Calculated properties

Crystal & Space group & System & Theory & Remark & Result & experiment \\
\hline
ScAg2Al3 & P6/mmm & on the lattice of ScCu2Al3 & AM05 & - & density of electronic states g(E) within roughly 0.2 eV on either side of the Fermi level 0.274 states/eV per atom & - \\
In3NO3 & R-3m & - & r²SCAN+rVV10 & - & average volume per atom 13.6 Å^3/atom & - \\
Mg2C3 & C2/m & +3.6% uniaxial strain along [001] & r²SCAN & - & strain energy 3.420 meV/atom; uniaxial stress (tension positive) 2.838 GPa & - \\
TiNi5Sb & P4/mmm & - & LAK & - & density of electronic states g(E) within roughly 0.2 eV on either side of the Fermi level 0.581 states/eV per atom & - \\
ordered In0.5Ga0.5O & R-3m & - & N12 & - & density of electronic states g(E) within roughly 0.4 eV on either side of the Fermi level 0.049 states/eV per atom & - \\
Mg2HgSeTe2 & Cm & - & LDA & doubtful & directionally averaged hole effective mass (harmonic mean) 0.573 mₑ & - \\
PbGe8Si3 & P3m1 & at 1 GPa & r²SCAN50 & - & theoretical band gap 1.70 eV & - \\
YNbS4 & P2/c & on the lattice of LaNbS4 & PET-MAD-S 1.6 (machine-learned potential) & without LO-TO splitting & highest-frequency Γ mode without LO–TO splitting 412 cm^-1 & - \\
ZrWGeS6 & P3m1 & - & rVV10 & - & bulk modulus B 44 GPa & - \\
AgMg3Zn2 & Amm2 & - & r²SCAN & - & density ρ 4.885 g/cm3; average nearest-neighbour interatomic distance 2.813 Å; lattice constant b 8.725 Å; length of lattice vector c 5.199 Å; mean nearest-neighbour (NN) distance of zinc for a coordination number of 12 2.912 Å; mean nearest-neighbour (NN) distance of magnesium for a coordination number of 12 2.945 Å & - \\
TiGe3C4 & R3m & - & r²SCAN & - & average volume per atom 12.3 Å^3/atom & - \\
wurtzite MgSe & P63mc & +0.75% uniaxial strain along [1-100] & HSE06 & - & theoretical band gap 3.61 eV & unstrained MgSe (zinc blende, F-43m): band gap 4.05 eV (300 K) \\
Co2NiSi3P6 & C2 & - & r²SCAN & - & unit-cell edge length a 11.80 Å; lattice constant b 4.970 Å; length of lattice vector c 7.305 Å; density ρ 3.736 g/cm3; average nearest-neighbour interatomic distance 2.180 Å; conventional unit-cell parameter β 112.1 deg & - \\
BeZn4SeTe4 & Imm2 & +1% biaxial strain in the (100) plane & r²SCAN & - & unit-cell edge length a 4.170 Å; lattice constant b 4.238 Å; length of lattice vector c 30.00 Å; density ρ 5.386 g/cm3; average nearest-neighbour interatomic distance 2.554 Å; shortest Zn–neighbor distance in the first coordination shell 2.502 Å & - \\
ordered Sr0.5Ca0.5S & R-3m & +3% biaxial strain in the (10-10) plane, other dimensions held & SCAN+rVV10 & - & strain energy 19.23 meV/atom; mean biaxial stress (tension positive) 3.798 GPa & - \\
KLuSe2 & P-3m1 & -2% biaxial strain in the (10-10) plane & r²SCAN & - & strain energy 6.429 meV/atom; mean biaxial stress (tension positive) -1.877 GPa & - \\